Within DFT (r2SCAN), Cl substituting for Co at the coincidence interface of Si-terminated CoSi2(111) with bcc Ta(110) (most stable site, one solute atom per 1.22 nm², matched at 5:8 surface cells, rotated by 24.7°, Ta strained by 0.5% and -1.5%) (remark: an idealized interface, with no sites tried inside the Ta) is found to have a minimum Cl-Ta distance from the solute of 2.38 Å, a minimum Cl-Si distance from the solute of 2.89 Å, a Bader charge on the Cl solute atom of -0.79 e and an atomic volume of the Cl solute (Voronoi) of 17.8 Å³.

the reaction RhO(MeCp)* → RhO* + (MeCp)* on Rh(111) was studied in harmonic transition-state theory on r2SCAN+rVV10//rev-vdW-DF2 (remark: the same calculation in rev-vdW-DF2 missed its lab check on barriers; close to its periodic image, so may depend on the cell's size; DFT didn't follow the whole path; the slab's lower magnetic state isn't used), where its log10 k_fwd (s⁻¹) at 200 °C equals 5.6, its log10 k_fwd (s⁻¹) at 300 °C equals 6.6, its log10 k_fwd (s⁻¹) at 400 °C equals 7.4 and its 300 °C reverse rate constant per site at unit coverages, log10(k/s⁻¹) equals 7.9.

Within PBE0-D3(BJ)//ωB97X-D3(BJ), ion-pair dissociation of gaseous Cu(NH₃) into Cu⁻ and NH₃⁺ by electron impact (remark: not checked against measurements) is found to have a thermochemical onset at 0 K of 9.44 eV.

Within DFT (r2SCAN), an In atom (bonded to 5 O; to 6 O without the defect; 2.60 Å from the defect) at an O vacancy holding two H (charge +2; as one H on metal and a hydroxyl; the missing O was bonded to 2 In, 1 Ga and 1 Zn; nearest metals Zn at 1.9 Å, In at 2.2 Å, Ga at 2.4 Å, In at 2.6 Å and Zn at 3.2 Å) in a-In–Ga–Zn–O with cation ratio In:Ga:Zn = 2:1:2 (remark: such values missed their lab check, which had only other elements; a learned potential made the glass) is found to have a ¹¹⁵In quadrupole coupling C_Q (eQV_zz/h) of -181 MHz and an EFG asymmetry parameter η of 0.49.

Within HSE06 + Boltzmann transport with a constant mean free path, Nb₇As₄ (C2/m) (crystal structure from r²SCAN, cell edges b, c, a in order of increasing length) (remark: the same calculation in r2SCAN missed its lab check; a component's sign depends on the scattering that is assumed) is found to have a 295 K ordinary Hall coeff. (low field, avg. over directions, − for electrons, + for holes) of -0.638 ×10⁻¹⁰ m³/C.

the nitrogen–xenon neutral-atom pair in isolation (lowest electronic state found, head-on collision, vs. center-of-mass energy) was studied in scalar-relativistic r2SCAN (remark: not checked against measurements), where its turning-point distance for a collision energy of 1 eV equals 2.301 Å, its turning-point distance for a collision energy of 3 eV equals 1.746 Å, its turning-point distance for a collision energy of 10 eV equals 1.431 Å, its turning-point distance for a collision energy of 30 eV equals 1.194 Å, its turning-point distance for a collision energy of 100 eV equals 0.934 Å and its turning-point distance for a collision energy of 300 eV equals 0.682 Å.

the gas-phase reaction GaCl3(OH2) → GaCl3 + H2O was studied in a collision-limit estimate on ωB97M-V//PBE0-D3(BJ) (remark: not checked against measurements), where its log10 of an upper bound on the high-pressure rate constant in s⁻¹ at 200 °C equals 7.8, its log10 of an upper bound on the high-pressure rate constant in s⁻¹ at 300 °C equals 9.3 and its log10 of an upper bound on the high-pressure rate constant in s⁻¹ at 400 °C equals 10.3.

Within r2SCAN+rVV10, an O atom (bonded to C and Hf) of intact adsorbed Hf(OMe)4 on adsorbate-free Ru (0001) facet (coverage 0.99 × 10¹⁴ cm⁻²) is found to have an O–C bond length of 1.40 Å, an O–Hf bond length of 1.92 Å and a height above the topmost non-hydrogen atom of the adsorbate-free surface of 3.9 Å.

Within scalar-relativistic r2SCAN, the cobalt–zinc neutral-atom pair in isolation (lowest electronic state found, head-on collision, vs. center-of-mass energy) (remark: not checked against measurements; r2SCAN's free Co atom has a configuration that isn't the lowest in CCSD(T)) is found to have a turning-point distance for a collision energy of 1 eV of 1.821 Å, a turning-point distance for a collision energy of 3 eV of 1.681 Å, a turning-point distance for a collision energy of 10 eV of 1.464 Å, a turning-point distance for a collision energy of 30 eV of 1.229 Å and a turning-point distance for a collision energy of 100 eV of 0.974 Å.

Within r2SCAN+rVV10, SiMe3Cl adsorbed on bare Si0.5Ge0.5(100), with buckled dimers (p(2×2)) (coverage 0.82 per nm², intact) (remark: one random arrangement of the alloy; at best metastable, as a reacted form is lower in r2SCAN+rVV10) is found to have a total Bader charge summed over the adsorbate atoms, net of nuclear charge of 0.02 e and an adsorbate-induced shift of the vacuum level of -1.07 eV.

Within optB88-vdW//r2SCAN+rVV10, the reaction HCOOH → CHO2* + H* on amorphous Al₂O₃ film surface with an areal OH density of 7.2/nm² (lateral cell area: 1.11 nm²) (remark: not checked against measurements; one patch of a glass that a learned potential made; the slab has a lower form) is found to have a reaction energy from the separated reactants to the adsorbed products of -1.36 eV.

Within DFT (LDA), t-phase Hf₀.₅Zr₀.₅O₂ (P42/nmc) with 18.8% Y (cation-site basis) and 4.69% compensating O vacancies (O-site basis) (zero pressure, one Hf₁₃Zr₁₃Y₆O₆₁ SQS) (remark: the tetragonal cell is distorted, and is tetragonal only on average; nearer to cubic than to tetragonal) is found to have a shortest axis of the pseudocubic unit cell of 5.072 Å, a median of the three pseudocubic lattice parameters of 5.080 Å and a length of the longest pseudocubic cell edge of 5.080 Å.

Y-substituted wurtzite GaN (16.7% cation-site substitution) ((0001)-oriented film at -1% biaxial strain, single Ga₄₀Y₈N₄₈ special quasirandom structure, monodomain) was studied in DFT-PBEsol (remark: not checked against measurements), where its stiffness coefficient C11 equals 283 GPa, its stiffness coefficient C12 equals 136 GPa, its stiffness coefficient C13 equals 114 GPa, its stiffness coefficient C33 equals 285 GPa and its stiffness coefficient C44 equals 68 GPa.

Within r2SCAN+rVV10, a substrate-free ultrathin film of anatase-type TiO₂ (parent space group I41/amd, (001) orientation, 4 cation layers) (no adsorbates) (remark: not checked against measurements) is found to have a magnitude of the in-plane cation–anion polar displacement at the film center of 0.022 Å and a magnitude of the cation off-centring relative to the anions, perpendicular to the surface, at the centre of the film of 0.000 Å.

An O atom (bonded to 4 In at 2.14 to 2.27 Å) in amorphous indium gallium oxide with an atomic In:Ga ratio of 1:1 (quenched, defect-free, sample ID 3) was studied in HSE06 on r2SCAN geometries (remark: such values missed their lab check; a learned potential made the glass), where its ¹⁷O quadrupolar coupling constant C_Q equals 2.09 MHz.

Within ωB97X-D3(BJ), gaseous OsBr2⁻ (quartet, anion of: osmium dibromide) is found to have a vibrational zero-point energy of 0.037 eV.